DFT results

## gaseous CoBr(CO)3⁻, doublet, anion of: bromotricarbonylcobalt
ωB97X-D3(BJ) results
Co-Br distance: 2.424 Å
shortest Co-C distance (center to ligand): 1.795 Å
longest Co-C distance (center to ligand): 1.817 Å
Br-Co-C angle: 112 degrees
smallest C-Co-C angle: 100 degrees
largest C-Co-C angle: 119 degrees

## gaseous CoBr2⁺, quintet, cation of: cobalt dibromide
ωB97X-D3(BJ) results
remark: a ground state's spin is unsure
Co-Br distance (center to ligand): 2.181 Å
Br-Co-Br angle: 179 degrees